Computed values

compound; space group; case; method; surface formation energy [J m⁻²]
magnesium scandium sulfide thiospinel; -; (1 1 1) surface, outermost layer half a plane of Sc, subsurface Mg; r2SCAN; 0.94
triclinic strontium cobalt tungstate; P-1, No. 2; (1 -1 0) surface, outermost layer half a plane of Co, subsurface SrO2; r²SCAN+U; 1.18
cubic cobalt(II) aluminate; Fd-3m, No. 227; (1 0 0) surface, outermost layer half a plane of Co, subsurface 2 O; r²SCAN+U; 1.68
LaMgFe2Al7; Pbam; (010) surface, ending in Al over LaAl2; r2SCAN; 1.60
Y6C3S2; C2/m; (131) surface, ending in 3 Y over C3S2; r2SCAN; 0.92
kotoite-type manganese orthoborate; -; (0 1 1) surface, outermost layer O, subsurface MnO; r²SCAN+U; 0.63
tetragonal NbRh; P4/mmm, No. 123; (1 0 0) surface, outermost layer half a plane of Rh, subsurface Nb; r2SCAN; 2.58
monoclinic U2W3Si4; P21/c, No. 14; (1 0 0) surface, outermost layer Si, subsurface U; r2SCAN; 1.61
NiAs-type nickel monotelluride; P63/mmc, No. 194; (10-11) surface, outermost layer half a plane of Ni, subsurface Te; r2SCAN; 0.29
triclinic RbMnO2; P-1, No. 2; (0 1 0) surface, outermost layer Rb, subsurface Rb and 3 O; r²SCAN+U; 0.31
cubic Co2MnAl; Fm-3m, No. 225; (1 1 1) surface, outermost layer half a plane of Mn, subsurface Co; r2SCAN; 2.70
trigonal manganous ferrocyanide; P-31m, No. 162; (10-10) surface, outermost layer 2 N, subsurface Mn; r2SCAN; 0.31